Zn4TeSe3 [P-43m], at a pressure of 4 GPa by LDA → calculated band gap 0.91 eV
Ge2CO2, free-standing 2D crystal, under an in-plane biaxial strain of -3% by PBE+D3 → electron affinity 6.03 eV